TPSS predicts that Sr₂TiSnO₆ [P4/mbm, tetragonal] (remark: doubtful: it includes the strain energy of another functional's geometry) has a formation energy of -2.76 eV per atom.

SevenNet-l3i5 (machine-learned potential) predicts that CeAlGe [I4₁md, tetragonal] has a volume of 22.3 Å³ per atom.

DFT-PBEsol predicts that lutetium orthoniobate [P-4m2, tetragonal] (remark: doubtful) has an electron effective mass of 0.58 electron masses.

DFT-PBE predicts that GaScN2 [P4/mmm] has a volume of 10.8 Å³ per atom.

DFT (LDA) gives Cu₂Cl₃ [R-3c, rhombohedral] a volume of 16.9 Å³ per atom.

DFT-PBE gives BaSc₂Zr [P-6m2, hexagonal] a density of states within about 0.2 eV of the Fermi level of 1.453 states/eV per atom.

PBE+D3(BJ) gives ordered Hf₀.₅Zr₀.₅S₂ [P2/m, monoclinic] a formation energy of -1.68 eV per atom.

DFT-PBE predicts that cubic PbHfO3 [Pm-3m] has a bulk modulus of 169 GPa. In experiments on PbHfO3 (orthorhombic perovskite, Pbam), the bulk modulus is 142 GPa.

PET-OMat-S (machine-learned potential) predicts that WMoO6 [P4/nmm] (-1.5% biaxial strain in the (001) plane) has a volume of 14.1 Å³ per atom.

PBE+D3 gives Hg₃STe₂ [P3m1, trigonal] (+1.5% uniaxial deformation along [0001], cell otherwise fixed) a lowest optical phonon at the zone centre (negative if imaginary) of 14.62 cm⁻¹.

revPBE gives ordered SnHf₀.₅Zr₀.₅O₃ [Fm-3m, cubic] a calculated band gap of 1.80 eV.

PBE+D3(BJ) gives InScO₃ [P3m1, trigonal] an elastic constant C33 of 80.93 GPa, an elastic constant C44 of 29.04 GPa and a Poisson's ratio (Hill average) of 0.374.